Simulation summary

HfZrO4 (Pc), Ta on Hf's site, net spin 0 μB at charge +1 and 1 μB at charge 0 by DD-r²SCAN (remark: such values missed their lab check) => vertical photoluminescence energy for electron capture at charge +1 0.44 eV, optical ionization energy (vertical) for electron detrapping from charge 0 2.32 eV
α-quartz SiO2 (P3221), Al on Si's site next to Ge on Si's site, net spin 1 μB at charge 0 and 0 μB at charge -1 by r²SCAN (remark: such energies were too low in their lab check) => vertical photoluminescence energy for electron capture at charge 0 5.12 eV, optical ionization energy (vertical) for hole detrapping from charge 0 1.49 eV
m-hafnia, W–H complex (W_Hf–H_i), N↑ − N↓ equivalent to 0 μB at q = +3 and 1 μB at q = +2 by HISS (remark: the pair isn't bound at some charges; the host also self-traps holes; such values missed their lab check) => vertical emission energy for recombination of a valence band hole with the defect in charge state +2 1.97 eV, optical ionization energy (vertical) for hole detrapping from charge +3 3.96 eV
sapphire (aluminum oxide), La-for-Al substitution (LaAl), N↑ − N↓ equivalent to 1 μB at q = +1 and 0 μB at q = 0 by r²SCAN (remark: such energies were too low in their lab check) => vertical photoluminescence energy for electron capture at charge +1 6.14 eV, optical ionization energy (vertical) for hole detrapping from charge +1 1.01 eV
anatase TiO2 (I41/amd), Y on Ti's site, net spin 2 μB at charge +1 and 1 μB at charge 0 by HISS (remark: the same atoms are lower as another defect; such values missed their lab check) => vertical photoluminescence energy for electron capture at charge +1 1.27 eV
m-zirconium dioxide, N-for-O substitution (NO), at the O site with 4 Zr neighbors (average distance 2.21 Å), spin moment 1 μB in the 0 charge state and 0 μB in the -1 charge state, with the 0 charge state in a metastable structure by HSE (remark: one charge is never the lowest (negative U); the host also self-traps holes; such energies were too low in their lab check) => vertical emission energy for recombination of a valence band hole with the defect in charge state -1 0.36 eV, optical ionization energy (vertical) for hole detrapping from charge 0 2.68 eV
hexagonal La2O3 (P-3m1), N on O's site, net spin 1 μB at charge +4 and 2 μB at charge +3, in a metastable form at charge +4 by DD-r²SCAN (remark: may be a broken-symmetry spin state; one charge is never the lowest (negative U); such values missed their lab check) => vertical photoluminescence energy for electron capture at charge +4 4.22 eV
β-silicon nitride (P6_3/m), C–Hf complex (CSi–HfSi), net magnetization 1 μB (q = +1), 0 μB (q = 0), metastable geometry for q = +1 by HISS (remark: such values missed their lab check) => vertical photoluminescence energy for electron capture at charge +1 4.91 eV, optical ionization energy (vertical) for hole detrapping from charge +1 1.72 eV
C (Fd-3m), vacancy of C next to a vacancy of C, net spin 0 μB at charge +2 and 1 μB at charge +1 by DD-r²SCAN (remark: such values missed their lab check) => vertical photoluminescence energy for electron capture at charge +2 5.29 eV, optical ionization energy (vertical) for electron detrapping from charge +1 5.52 eV, vertical emission energy for recombination of a valence band hole with the defect in charge state +1 0.07 eV, optical ionization energy (vertical) for hole detrapping from charge +2 0.30 eV
4H-silicon carbide, C–O complex (C_i–O_i), net magnetization 0 μB (q = 0), 1 μB (q = -1), metastable geometry for q = 0 by DD-r²SCAN (remark: such values missed their lab check) => vertical photoluminescence energy for electron capture at charge 0 1.06 eV, optical ionization energy (vertical) for electron detrapping from charge -1 2.06 eV, vertical emission energy for recombination of a valence band hole with the defect in charge state -1 1.45 eV, optical ionization energy (vertical) for hole detrapping from charge 0 2.44 eV
diamond cubic silicon (Fd-3m), C–Te complex (CSi–TeSi), N↑ − N↓ equivalent to 1 μB at q = +1 and 0 μB at q = 0 by HSE (remark: such energies were too low in their lab check) => vertical photoluminescence energy for electron capture at charge +1 0.50 eV, optical ionization energy (vertical) for electron detrapping from charge 0 0.74 eV, vertical emission energy for recombination of a valence band hole with the defect in charge state 0 0.40 eV, optical ionization energy (vertical) for hole detrapping from charge +1 0.64 eV
C-type yttria, missing Y atom (VY), Y sublattice position coordinated by 6 O atoms, mean separation 2.28 Å, total spin magnetization 3 μB (charge state +2), 2 μB (charge state +1) by DD-r²SCAN (remark: the spin is unsure; such values missed their lab check) => vertical photoluminescence energy for electron capture at charge +2 3.93 eV, optical ionization energy (vertical) for electron detrapping from charge +1 6.66 eV